| formula | symmetry | system | functional | volume [Å³/atom] |
|---|---|---|---|---|
| trigonal VWCN | P3m1 | under uniaxial strain of -1.6% in the [1-100] direction | GGA-PBEsol | 9.4 |